LAK on r2SCAN geometries gives an H atom (of a hydroxyl; nearest O at 1.019 and 1.54 Å; its O has Ga at 1.85 Å (which has 4 O), In at 2.12 Å (6 O)) at interstitial H (charge +1; as a hydroxyl; nearest metals Ga at 2.4 Å, Ga at 2.5 Å, In at 2.5 Å, Ga at 2.7 Å and Ga at 3.3 Å) in In-Ga-O in the amorphous phase (In:Ga at. ratio 1:5) (remark: such values missed their lab check, which had only other elements; a learned potential made the glass) a nuclear quadrupole coupling constant C_Q of ²H of 0.144 MHz and an EFG tensor asymmetry of 0.23.